DFT results

| Compound | Space group | Functional | Average Bader charge of La [e] | Average Bader charge of Mg [e] | Average Bader charge of Ga [e] |
|---|---|---|---|---|---|
| tetragonal LaMgGa3 | I-4m2 | r2SCAN | 1.38 | 1.50 | -0.96 |